Computed values

r²SCAN run on CoNiAg2Cu4 (P4/nmm) (remark: doubtful: it includes the strain energy of another functional's geometry) finished: ΔHf = 0.21 eV atom⁻¹
PBE run on c-boron phosphide (remark: doubtful: it includes the strain energy of another functional's geometry) finished: ΔHf = -0.42 eV atom⁻¹ [observed: formation enthalpy -27.6 kcal/mol (cubic, 298 K)]
PBE run on Ba2YNbO6 (Fm-3m) finished: ΔHf = -3.14 eV atom⁻¹
MACE-MPA-0 (machine-learned potential) run on Zr₃SnSi₄S₂O₁₄ (#6) finished: ΔHf = -2.64 eV atom⁻¹
PBEsol run on TaWMo (Fmm2) finished: ΔHf = -0.08 eV atom⁻¹
PBE run on Pb3STe2 (I4/mmm) (remark: doubtful: it includes the strain energy of another functional's geometry) finished: ΔHf = -0.40 eV atom⁻¹
PET-OMAD-S (machine-learned potential) run on ordered In₀.₄Ga₀.₂Al₀.₄As₀.₂Sb₀.₈ (#5) finished: ΔHf = -0.12 eV atom⁻¹
PBEsol run on CaMg₂Bi₂ (#164) finished: ΔHf = -0.58 eV atom⁻¹
PBEsol run on ordered CsPbCl₁.₅IBr₀.₅ (#47) finished: ΔHf = -1.38 eV atom⁻¹
LDA run on TiSnSe₄ (#12) (remark: doubtful: it includes the strain energy of another functional's geometry) finished: ΔHf = -0.67 eV atom⁻¹
MACE-MPA-0 (machine-learned potential) run on Ca₃GeS (#74) finished: ΔHf = -1.07 eV atom⁻¹
r²SCAN run on dicesium trisulfide (#36) finished: ΔHf = -1.01 eV atom⁻¹